First-principles data

* ScTi₁₅N₈ in Imm2, orthorhombic: r2SCAN E_form -1.44 eV/atom